triclinic ZrTaO4 [P-1, triclinic], titanium incorporated on the zirconium sublattice (TiZr), 1 in every 6 substituted by r²SCAN → cell parameter a 4.806 Å, b lattice parameter 5.760 Å, c lattice constant 5.768 Å, avg. dopant–NN distance (6 neighbors) 2.107 Å, lattice volume change on a per-atom basis -1.417 %
Cr2AlC [R-3m], (11-20) surface, 7.0 Å film by r²SCAN → mean NN distance 2.116 Å, film thickness (nucleus to nucleus) 5.763 Å, minimum interatomic distance 1.925 Å
Pb8Sn2S5Se5 [P-1], neutral Sn-on-Pb antisite (site 4 of 4), 40-atom cell, from the pure elements by rev-vdW-DF2 (remark: doubtful: it includes the strain energy of another functional's geometry) → formation enthalpy 0.19 eV
orthorhombic Ag5Sn(100) slab [Cmmm, orthorhombic], 8.4 Å thick by r²SCAN → surface energy σ 0.88 J m-2
tetragonal YPt5As [P4/mmm, tetragonal], neutral yttrium vacancy defect (VY), relative to the pure elements, supercell of 28 atoms by DFT-LDA → formation enthalpy 5.70 eV
hexagonal Mg2RhGa [P6_3/mmc, hexagonal], neutral rhodium-on-magnesium antisite (RhMg), periodic cell with 32 atoms by HSE → electronic density of states near the Fermi level (within about 0.4 eV) 0.375 states/eV per atom
orthorhombic Sr2Ag3Au3Ga8 [Immm, orthorhombic] by DFT-LDA (remark: doubtful: it includes the strain energy of another functional's geometry) → energy relative to the composition-weighted average of SrAg3Ga4 and SrAu3Ga4 in their P4/mmm forms -1.016 meV/atom
tetragonal SnGe2 [I-4m2, tetragonal] by r²SCAN+SOC → electronic density of states near the Fermi level (within about 0.4 eV) 0.048 states/eV per atom
orthorhombic Cr3Au5 [Cmmm, orthorhombic] by PET-OMat-S (machine-learned potential) (remark: not the ground state) → average volume per atom 17.2 Å^3/atom
trigonal Zn3SSe2 [P31m, trigonal] by SCAN+rVV10 → theoretical largest gap near E_F 1.961 eV, theoretical highest occupied to lowest unoccupied eigenvalue gap 1.961 eV
KRb3CdP2 [R3m] by r²SCAN → density 2.820 g cm⁻³, mean NN distance 2.974 Å, cell parameter a 5.922 Å, c lattice constant 27.32 Å, avg. distance from Rb to its 9 NNs 3.736 Å, avg. distance from K to its 9 NNs 3.763 Å
Ir3Co [Imm2], (100) surface, 4.0 Å film by HSE12s (remark: doubtful: it includes the strain energy of another functional's geometry) → surface energy σ 2.89 J m-2
tetragonal NbW [P4/nmm, tetragonal], neutral niobium-on-tungsten antisite (NbW), 32-atom simulation cell, W-rich chemical potentials by vdW-DF3-opt2 (remark: doubtful: it includes the strain energy of another functional's geometry) → formation enthalpy 0.16 eV
Ni [Fm-3m], (111) surface, 12.0 Å film by GGA-PBEsol → work function 5.20 eV [experiment: work function = 5.3 eV ((111) face)]
Sc4AsSe3 [I4/mmm], P substituting for As, 1 in 4 by r²SCAN → cell parameter a 5.450 Å, c lattice constant 10.99 Å, avg. dopant–NN distance (6 neighbors) 2.608 Å, lattice volume change on a per-atom basis -0.544 %
hexagonal EuPdP [P6_3/mmc, hexagonal] by r²SCAN → average volume per atom 20.6 Å^3/atom